Q: What does ωB97M-V/SMD//B3LYP-D4 give for Ge–Si bond oxidation in GeH(GeH3)2-SiH3 (SiGe model cluster) by aqueous HO2⁻ (3 further explicit waters, etchant at 1 mol/L, multistep oxidation) (remark: this method missed its lab check; the change with temperature is unreliable; ωB97M-V's barriers for Ge and SiGe are far above those from measured etch rates)?
A: The Gibbs free energy barrier at 80 °C (largest rise from the reactants or any preceding minimum) is 55.4 kJ mol⁻¹ and the log10 of the per-bond transition state theory rate in s⁻¹ at 80 °C in 1 M etchant is 4.7.

Task: estimate the r2SCAN-D4//ωB97X-D3(BJ) result for dissociative electron ionisation of isolated Rh(SiH3)(CO)2 (products: Rh(SiH3)(CO), CO⁺, 2 e⁻) (remark: not checked against measurements).
Answer: thermochemical threshold at 0 K 15.55 eV

Q: What does r2SCAN molecular dynamics give for the recoil ejection of Si from the surface of restructured a-Si3N4 with NH2 and NH (kick along the outward normal to the Si atom, which has 4 Si-N bonds to the surface and lies 3.29 Å below the highest atom, 1.16 nm² cell at 0 K, one trajectory after a recoil of 19.35 eV) (remark: a learned potential made the glass)?
A: The outward z-displacement of Si at time 46.57 fs is 3.52 Å, the outward z-displacement of Si at time 58.57 fs is 4.01 Å, the outward z-displacement of Si at time 73.53 fs is 4.52 Å and the outward z-displacement of Si at time 89.9 fs is 5.02 Å.

Task: estimate the LDA result for the 4-formula-unit SrTiO3 perovskite supercell with 1 La substituted for Sr and 1 Al for Ti (lowest arrangement found, stress-free, space group P2, pseudocubic axes a ≤ b ≤ c, single domain at 0 K and fixed strain) (remark: the same calculation in r2SCAN+rVV10 missed its lab check; functionals disagree on whether it's polar; omits the quantum motion that keeps real SrTiO3 non-polar).
Answer: secant permittivity along b between ±1 MV/cm 115, field-induced polarization along b at 1 MV/cm 10.08 μC/cm2 and energy stored per unit volume in a 1 MV/cm field parallel to b 4.18 J/cm³

Q: What does r2SCAN+rVV10 give for Hf adatom on a free-standing 1T-PtS2 monolayer with a nearest-neighbour S divacancy across the layer, one vacancy in the top and one in the bottom face (where it lands, in a periodic sheet of 46 atoms)?
A: The ε_HOMO relative to E_vac on the atom's side is -5.63 eV and the LUMO energy relative to the vacuum level on the atom's side is -5.28 eV.

Task: estimate the RPBE ΔSCF on r2SCAN+rVV10 geometries result for a Cl atom (bonded to Ti; Cl-Ti 2.22 Å) of intact adsorbed TiCl4 on CoSi2(111) (bare, Si-Co-Si termination) (coverage 0.91 per nm²) (remark: not checked against measurements; at best metastable, as a reacted form is lower).
Answer: Cl 2p3/2 binding energy plus the adsorbate-free surface's work function minus the 2p3/2 binding energy of Cl bonded to Ti in gaseous TiCl4 -2.66 eV

Task: estimate the ωB97M-V//ωB97X-D3(BJ) result for the gas-phase ion-pair formation e⁻ + GaH2(OEt) → GaH2⁻ + OEt⁺ (rearranged) + e⁻ (remark: not checked against measurements).
Answer: thermochemical threshold at 0 K 9.03 eV

Q: What does r2SCAN-D4/SMD//B3LYP-D4 with no outer waters give for the aqueous equilibrium [Al(SO4)(H2O)5]⁺ + SO4²⁻ ⇌ [Al(SO4)2(H2O)4]⁻ + H2O (ligand, in any protonation state: sulfate) (remark: the same calculation in ωB97M-V/SMD missed its lab check; the method's mean absolute error on like measurements is 8.8 log units)?
A: The log10 of the stability constant at 25 °C is 14.6.

Q: What does ωB97M-V//ωB97X-D3(BJ) give for gaseous LaCp2⁺ (cation of: bis(cyclopentadienyl)lanthanum)?
A: The spin multiplicity of the ground state is 1.

Q: What does DD-r2SCAN give for an interstitial F atom neighboring substitutional N on the O site (F_i–N_O) in IGZO in P2/m, #10 (with its cations ordered, in its lowest form at each charge) (remark: the pair may not be bound; the supercell may bias an open shell's anisotropy; not checked against measurements)?
A: The P_min (q = -1, EF at VBM), lowest principal value of the elastic dipole tensor Pij (P > 0 for expansion) is 5.7 eV, the middle eigenvalue of the elastic dipole tensor, charge state -1, EF at the valence band maximum (positive for lattice expansion) is 11.3 eV and the largest principal value of the elastic dipole tensor in charge state -1 with the Fermi level at the VBM (positive for lattice expansion) is 15.8 eV.

Task: estimate the RPBE on r2SCAN geometries result for Nb-site Hf at the energy barrier top for 1/2[1-11] shear on (110) in niobium in Im-3m, #229 (remark: not checked against measurements).
Answer: segregation energy at the site closest to the fault plane (negative = bound) -0.183 eV

Task: estimate the r2SCAN-D4//ωB97X-D3(BJ) result for the SiFBr2 + Cl⁻ channel of DEA to gaseous SiFClBr2 (remark: not checked against measurements).
Answer: thermochemical threshold at 0 K 0.98 eV

Task: estimate the harmonic transition-state theory on optB88-vdW//rev-vdW-DF2 result for the reaction Ti(Cp)* → Ti(cyclo[CCHCHCHCH])* + H* on Si/Ti-terminated C54-TiSi2(131) (axes a < b < c) (remark: the same calculation in rev-vdW-DF2 missed its lab check on barriers).
Answer: log10 of the rate constant of the forward reaction in s⁻¹ at 200 °C 3.8, log10 of the rate constant of the forward reaction in s⁻¹ at 300 °C 5.4, log10 of the rate constant of the forward reaction in s⁻¹ at 400 °C 6.5 and log10 of the reverse rate coefficient in s⁻¹ per surface site at 300 °C, for unit coverages of the reacting species 8.5

Q: What does CCSD(T)//ωB97X-D3(BJ) give for the gas-phase electron-impact dissociative ionization e + SeF4 → SeF3⁺ + F + 2e (remark: not checked against measurements)?
A: The thermochemical threshold at 0 K is 12.63 eV.

Q: What does harmonic transition-state theory on rev-vdW-DF2 give for the surface reaction RhCl(PF3)2(ads) + Al(ads) → Rh(PF3)2(ads) + AlCl(ads) on Al/Rh-terminated RhAl(110) (remark: this method missed its lab check on barriers)?
A: The log₁₀(k1/s⁻¹), forward step, per site with θ = 1 for each adsorbed reactant, T = 200 °C is 11.2, the log₁₀(k1/s⁻¹), forward step, per site with θ = 1 for each adsorbed reactant, T = 300 °C is 11.4, the log₁₀(k1/s⁻¹), forward step, per site with θ = 1 for each adsorbed reactant, T = 400 °C is 11.7 and the log10 of the reverse rate coefficient in s⁻¹ per surface site at 300 °C, for unit coverages of the reacting species is -3.1.

Q: What does ωB97M-V//PBE0-D3(BJ) in PySCF give for the gas-phase reaction MgF → Mg + F (remark: not checked against measurements)?
A: The enthalpy of bond dissociation at 298 K is 414.8 kJ mol⁻¹.